amorphous InGaZnO4 of low density (4.75 g/cm³), In atom (neighbours O at 2.12, 2.13, 2.18 and 2.32 Å; nearest metal Ga at 2.97 Å; 1.69 Å from the defect) with the most spin in its sphere at an O vacancy with one H 3.1 Å away (charge 0; as H on metal; the missing O was bonded to 1 In, 1 Ga and 1 Zn; the metals nearest to the vacant site are In at 1.7 Å, Zn at 2.2 Å, Zn at 3.2 Å, In at 3.4 Å and Ga at 3.4 Å) / r2SCAN (remark: a learned potential made the glass; this form is never the stable one in HSE06) / s contribution to the local spin moment in the PAW sphere 0.176 electrons / p spin population ρ_p inside the atom's PAW sphere 0.097 electrons / d contribution to the atomic spin moment inside the PAW sphere -0.001 electrons